Calculated properties

r2SCAN+rVV10 gives the reaction O-H* + Ru(EtCp)(dmpd) → O-Ru(dmpd)* + EtCpH (Ru(EtCp)(dmpd) = (2,4-dimethylpentadienyl)(ethylcyclopentadienyl)ruthenium) on Cu2O(100) with 5.6 bridging OH per 100 Å² (model for the native oxide on copper) (1.43 nm² cell) (remark: this method missed its lab check on barriers; a higher saddle may lie on the way) a transition-state energy relative to the separated reactants of 0.64 eV.